compound	space group	theory	electron band mass [m_e]
PbMnF6	Fm-3m, No. 225	r²SCAN+U	6.90
LaRhSbO6	P312, No. 149	r2SCAN	7.20
Na2BaCeSe4	P2/m, No. 10	r²SCAN+rVV10	18.00
C11H14N2O6S	P21, No. 4	r²SCAN+rVV10	3.00
Cu2CoSiS4	Pmn21, No. 31	r2SCAN	5.70
Fe2Cr3O12	P21/c, No. 14	r²SCAN+U	21.00
SrErCuTe3	Cmcm, No. 63	r²SCAN+rVV10	0.51
RaLaEuZnO5	Fmmm, No. 69	r2SCAN	16.00
K2MnBr4Cl2	I4/mmm, No. 139	r²SCAN+U+rVV10	0.91
Cs2SnF4	Cmcm, No. 63	r2SCAN	0.66
RbTl2Sn2Cl7	Imm2	r²SCAN+rVV10	1.50
ClO2F	Cc, No. 9	r²SCAN+rVV10	5.60
RbFeTe2	C2/c, No. 15	r²SCAN+rVV10	2.70
MgBe2H6	Ibam, No. 72	r2SCAN	0.61
vacancy-ordered double perovskite Cs2PtCl6	-	r²SCAN+rVV10	0.87
Ba2GeSe5	P21/c	r²SCAN+rVV10	0.77